First-principles data

compound & symmetry & case & functional & remark & ΔH$_f$ [eV atom⁻¹] & measured \\
\hline
orthorhombic PdSr$_3$Ba$_2$ & Immm, no. 71 & - & MACE-MPA-0 (machine-learned potential) & - & -0.23 & - \\
monoclinic TiHfTe$_3$ & P2$_1$/m, no. 11 & - & DFT (r2SCAN) & doubtful: it includes the strain energy of another functional's geometry & -0.85 & - \\
orthorhombic Co$_4$NbMn & Pmma, no. 51 & 2/2 superlattice & DFT (r2SCAN) & - & -0.12 & - \\
anti-CdI2-type Ti2O & P-3m1 & - & hybrid DFT (HSE06) & doubtful: it includes the strain energy of another functional's geometry & -1.92 & - \\
LaSc3As2P2 & Cmmm & 1 + 1 superlattice & hybrid DFT (HSE06) & doubtful: it includes the strain energy of another functional's geometry & -1.62 & - \\
RbCuC2 & P4/mmm & - & RPA@r2SCAN & - & 0.20 & - \\
rhombohedral Sn$_2$Nb$_3$Hf$_3$ & R32, no. 155 & 1/1 superlattice & DFT (r2SCAN) & - & -0.21 & - \\
Ag2Zn2InGa & Pm & - & MACE-MPA-0 (machine-learned potential) & doubtful: it relaxed to a cell whose proportions differ from the given one's by over 8% & 0.02 & - \\
TaNbSe2S2 & Cm & 1 + 1 superlattice & rMS-RPBEl & doubtful: it includes the strain energy of another functional's geometry & -0.80 & - \\
Cr2Co2SiGe & P-6m2 & 3 + 3 superlattice & PET-OMat-S (machine-learned potential) & - & -0.22 & - \\
Ti4Co & I4/m & - & DFT (r2SCAN) & - & -0.12 & - \\
D019 SnNi$_3$ & - & - & DFT-PBEsol & - & -0.24 & formation enthalpy -97.3 kJ/mol (298 K) \\